First-principles data

According to DFT (r2SCAN), Ti3VIn2 (Cmmm) has a nearest neighbours (Ti–V) of 2.80 Å, a nearest neighbours (Ti–In) of 2.87 Å and a nearest neighbours (In–In) of 2.92 Å. According to r2SCAN+rVV10, (C2H6OS)(CHBr3) (Cc) has a nearest neighbours (C–H) of 1.09 Å, a nearest neighbours (O–S) of 1.52 Å and a nearest neighbours (C–Br) of 1.94 Å. At the DFT (r2SCAN) level, La5Mg24 (I-43m) shows a nearest neighbours (Mg–Mg) of 2.95 Å and a nearest neighbours (La–Mg) of 3.33 Å. According to DFT (r2SCAN), Y4AuCSb (Cmcm) has a nearest neighbours (Y–C) of 2.40 Å, a nearest neighbours (Y–Au) of 2.89 Å and a nearest neighbours (Y–Sb) of 3.04 Å. According to DFT (r2SCAN), Lu2Co7 (R-3m) has a nearest neighbours (Co–Co) of 2.39 Å and a nearest neighbours (Lu–Co) of 2.84 Å. At the DFT (r2SCAN) level, TlInGa2F8 (P-3m1) shows a nearest neighbours (Ga–F) of 1.77 Å, a nearest neighbours (In–F) of 2.71 Å and a nearest neighbours (Tl–F) of 2.86 Å. At the r2SCAN+rVV10 level, CsGeSbTe3 (P2_1/m) shows a nearest neighbours (Ge–Te) of 2.68 Å, a nearest neighbours (Sb–Te) of 2.97 Å and a nearest neighbours (Cs–Ge) of 3.82 Å. At the DFT (r2SCAN) level, Mn2P2S7 (C2) shows a nearest neighbours (P–S) of 2.00 Å and a nearest neighbours (Mn–S) of 2.39 Å. At the DFT (r2SCAN) level, Ca3CdS4 (P4/mmm) shows a nearest neighbours (Ca–S) of 2.76 Å and a nearest neighbours (Cd–S) of 2.76 Å. At the r2SCAN+U level, CaCrO(AsO4) (C2/c) shows a nearest neighbours (As–O) of 1.69 Å, a nearest neighbours (Cr–O) of 1.89 Å and a nearest neighbours (Ca–O) of 2.18 Å. At the r2SCAN+rVV10 level, BaSr5Bi4 (C2/m) shows a nearest neighbours (Sr–Bi) of 3.31 Å and a nearest neighbours (Ba–Bi) of 3.54 Å. At the DFT (r2SCAN) level, Ti3VAl2 (P-3m1) shows a nearest neighbours (Ti–Al) of 2.62 Å and a nearest neighbours (Ti–V) of 2.71 Å. According to DFT (r2SCAN), Th4Pd10In21 (C2/m) has a nearest neighbours (Pd–In) of 2.67 Å and a nearest neighbours (Th–In) of 3.22 Å. At the r2SCAN+U level, Ca8Zn3CoSi8O28 (P-4) shows a nearest neighbours (Si–O) of 1.60 Å, a nearest neighbours (Zn–O) of 1.93 Å, a nearest neighbours (Co–O) of 1.95 Å and a nearest neighbours (Ca–O) of 2.38 Å. According to DFT (r2SCAN), MgGa5 (Cmmm) has a nearest neighbours (Ga–Ga) of 2.87 Å and a nearest neighbours (Mg–Ga) of 2.94 Å. According to r2SCAN+rVV10, Tl3BiSe4 (R-3m) has a nearest neighbours (Tl–Se) of 2.89 Å and a nearest neighbours (Bi–Se) of 2.95 Å. At the DFT (r2SCAN) level, Ru4AuAl5 (P4/mmm) shows a nearest neighbours (Ru–Al) of 2.49 Å and a nearest neighbours (Au–Al) of 2.76 Å. According to DFT (r2SCAN), Na4CePu3S8 (R-3m) has a nearest neighbours (Pu–S) of 2.81 Å, a nearest neighbours (Ce–S) of 2.84 Å and a nearest neighbours (Na–S) of 2.94 Å. According to r2SCAN+U, Cs2Cu3CoF10 (P-1) has a nearest neighbours (Cu–F) of 1.86 Å, a nearest neighbours (Co–F) of 2.01 Å and a nearest neighbours (Cs–F) of 2.89 Å. According to r2SCAN+rVV10, Rb3MgPa3S8 (R-3m) has a nearest neighbours (Mg–S) of 2.70 Å, a nearest neighbours (Pa–S) of 2.75 Å and a nearest neighbours (Rb–S) of 3.30 Å. According to DFT (r2SCAN), NaCaTlPb (F-43m) has a nearest neighbours (Ca–Tl) of 3.33 Å, a nearest neighbours (Na–Pb) of 3.33 Å and a nearest neighbours (Na–Tl) of 3.33 Å. According to DFT (r2SCAN), CaLa2Au (Cmcm) has a nearest neighbours (La–Au) of 3.03 Å and a nearest neighbours (Ca–Au) of 3.26 Å. At the r2SCAN+rVV10 level, Y8BTe3Se3 (R-3m) shows a nearest neighbours (Y–B) of 2.59 Å, a nearest neighbours (Y–Se) of 2.82 Å and a nearest neighbours (Y–Te) of 3.07 Å. According to r2SCAN+U, BaCu2(PO4)2 (P-1) has a nearest neighbours (P–O) of 1.51 Å, a nearest neighbours (Cu–O) of 1.94 Å and a nearest neighbours (Ba–O) of 2.78 Å. According to DFT (r2SCAN), Sc6MgNi5 (Cmmm) has a nearest neighbours (Sc–Ni) of 2.67 Å and a nearest neighbours (Sc–Mg) of 2.85 Å. According to DFT (r2SCAN), Ti4AuC3 (P6_3/mmc) has a nearest neighbours (Ti–C) of 2.07 Å and a nearest neighbours (Ti–Au) of 2.87 Å. According to DFT (r2SCAN), Zr2Co2Ge (C2/c) has a nearest neighbours (Co–Co) of 2.22 Å, a nearest neighbours (Co–Ge) of 2.42 Å and a nearest neighbours (Zr–Co) of 2.69 Å. According to DFT (r2SCAN), Rb2ReO2F4 (C2/m) has a nearest neighbours (Re–O) of 1.77 Å, a nearest neighbours (Re–F) of 1.95 Å and a nearest neighbours (Rb–F) of 2.95 Å. At the DFT (r2SCAN) level, La6In5Ga (Cmmm) shows a nearest neighbours (La–Ga) of 3.33 Å and a nearest neighbours (La–In) of 3.35 Å. According to r2SCAN+rVV10, KPI4 (C2) has a nearest neighbours (P–I) of 2.49 Å and a nearest neighbours (K–I) of 3.48 Å. At the DFT (r2SCAN) level, Zr4Ti (Ibam) shows a nearest neighbours (Ti–Ti) of 2.84 Å and a nearest neighbours (Zr–Ti) of 2.90 Å. According to r2SCAN+rVV10, C8H15ClN2O (P-1) has a nearest neighbours (C–H) of 1.08 Å, a nearest neighbours (C–N) of 1.34 Å, a nearest neighbours (C–O) of 1.42 Å and a nearest neighbours (H–Cl) of 2.36 Å.